{"compound": "hexagonal La2O3", "space_group": "P-3m1", "system": "Al on La's site next to Hf on La's site, charge +1", "method": "DFT-r2SCAN", "Bader charge of O (one atom 0.9 Å from the defect's centre) [e]": -1.49, "Bader charge of O (one atom 2.2 Å from the defect's centre) [e]": -1.51, "Bader charge of O (mean over 2 atoms 2.6 Å from the defect's centre) [e]": -1.38, "Bader charge of O (mean over 2 atoms 2.9 Å from the defect's centre) [e]": -1.52, "Bader charge of O (mean over 2 atoms 3.0 Å from the defect's centre) [e]": -1.42, "Bader charge of La (mean over 2 atoms 3.1 Å from the defect's centre) [e]": 2.09}